Simulation summary

BaTeS2 in P-421m / r2SCAN (remark: doubtful: the cell and its end members may not have kept one structure) / energy of mixing from BaTe3 and BaS3 in the P-421m structure -49.66 meV/atom